DFT (PBEsol) gives neutral Y on the Pd site in orthorhombic YPdGa₂ (space group Cmcm, orthorhombic) (32-atom host supercell) a density of states within about 0.4 eV of the Fermi level of 0.440 states/eV per atom.
DFT (PBEsol) gives orthorhombic Ba₄Cu₃Zn (space group Pmm2, orthorhombic) a density of states within about 0.4 eV of the Fermi level of 0.768 states/eV per atom.
TM gives rhombohedral MgMoF₆ (space group R-3, rhombohedral) (remark: doubtful: the average over energy may be far from the value at the Fermi level itself, and can even change the other way) a density of states within about 0.4 eV of the Fermi level of 0.502 states/eV per atom.
r2SCAN+D3(BJ) gives a neutral interstitial C atom in orthorhombic Pd₁₃Cu₃ (space group Amm2, orthorhombic) (32-atom host supercell) a density of states within about 0.4 eV of the Fermi level of 1.084 states/eV per atom.
hybrid DFT (HSE06) predicts that full-Heusler ZrRu₂Sn has a density of states within about 0.4 eV of the Fermi level of 0.056 states/eV per atom.
r2SCAN+SOC predicts that Ta2W3Mo2 (space group C2/m) has a density of states within about 0.4 eV of the Fermi level of 0.454 states/eV per atom.
r2SCAN+SOC predicts that Cd substituting for Ag in Ca2Ag2Al3 (space group C2/m) (1 in 12) has a density of states within about 0.4 eV of the Fermi level of 0.436 states/eV per atom.
DFT (LDA) predicts that Ag2Cu7 (space group R-3) has a density of states within about 0.4 eV of the Fermi level of 0.289 states/eV per atom.
DFT (r2SCAN) gives La replacing Sr (site 2 of 2) in trigonal Sr₃Cu₄As₄ (space group P-3m1, trigonal) (1/9 substitution) a density of states within about 0.4 eV of the Fermi level of 0.349 states/eV per atom.
DFT (r2SCAN) gives neutral Cu on the Al site (site 1 of 3) in tetragonal La₂Cu₃ZnAl₄ (space group P-4m2, tetragonal) (30-atom host supercell) a density of states within about 0.4 eV of the Fermi level of 0.559 states/eV per atom.
SCAN gives orthorhombic CuAg (space group Pmma, orthorhombic) a density of states within about 0.4 eV of the Fermi level of 0.308 states/eV per atom.
BEEF-vdW gives Ti3Zn2Ga (space group C2/m) a density of states within about 0.4 eV of the Fermi level of 0.914 states/eV per atom.
DFT (PBEsol) gives neutral S on the vanadium site in monoclinic VSnS₄ (space group P2₁/c, monoclinic) (24-atom host supercell) a density of states within about 0.4 eV of the Fermi level of 0.424 states/eV per atom, a spin polarisation near the Fermi level of 14.84 %, a net spin moment of the cell of 1.293 μB and a largest spin moment on one atom of 0.958 μB.
hybrid DFT (HSE06) predicts that neutral Ir on the Zr site in tetragonal Zr₄MoIr₃ (space group I4/mmm, tetragonal) (32-atom host supercell) has a density of states within about 0.4 eV of the Fermi level of 0.397 states/eV per atom.
BEEF-vdW predicts that Sb replacing Ta in AlB2-type tantalum diboride (6.25% Sb doping) has a density of states within about 0.4 eV of the Fermi level of 0.329 states/eV per atom.
r2SCAN+SOC gives Sb replacing P in cubic BaIrP (space group P2₁3, cubic) (1/16 substitution) a density of states within about 0.4 eV of the Fermi level of 0.314 states/eV per atom.